DFT results

formula, functional, shortest distance across [Å], interface dipole [eV]
Al(111)/SrTe(100) junction, r2SCAN+rVV10, 2.90, 0.796
Ni2Si(100)/CuGaSe2(101) junction, r2SCAN+rVV10, 2.24, -0.0617
Fd-3m NdPt2(111) on P63/mmc BN(0001), r2SCAN+rVV10, 2.24, 1.16
Fm-3m Ag(111) on P-3m1 BaMg2As2(0001), r2SCAN+rVV10, 2.66, 1.18